Calculated properties

Crystal & Symmetry & Case & Theory & Remark & Result \\
\hline
Cu$_{5}$In & P-6m2 & - & MACE-MPA-0 (machine-learned potential) & - & atomic volume 14.3 A^3/atom \\
LiBa$_{2}$ReO$_{6}$ & Fm-3m & in the unit cell of LiSr$_{2}$ReO$_{6}$ & DFT-r2SCAN & - & mean nearest-neighbour distance 2.067 angstrom; average Ba-site bond length (12 nearest neighbors) 2.776 angstrom \\
Co$_{3}$Ni$_{2}$Si$_{10}$ & Immm & -3% biaxial strain in (100), no Poisson relaxation & DFT-PBE & - & E(ε) − E(0) 32.88 meV/atom; mean in-plane stress (negative in compression) -14.21 GPa \\
β-NaS & - & - & HSE06@PBE & - & theoretical E$_{g}$ 2.33 eV \\
HfRuCoNi & F-43m & - & LDA (VWN) & - & magnetic moment 0.64 μ_B/atom \\
Ge$_{2}$SbGaTe$_{5}$ & P3m1 & (0001)-plane biaxial strain: -1% & rev-vdW-DF2 & - & atomic volume 28.0 A^3/atom \\
Fe$_{4}$Co$_{3}$Ni & P4/mmm & - & PET-OMat-S (machine-learned potential) & without LO-TO splitting & maximum zone-center phonon frequency (no LO-TO splitting) 286 cm-1 \\
KCu$_{4}$S$_{3}$ & P4/mmm & - & PET-OMat-S (machine-learned potential) & - & ΔE$_{f}$ -0.42 eV per atom \\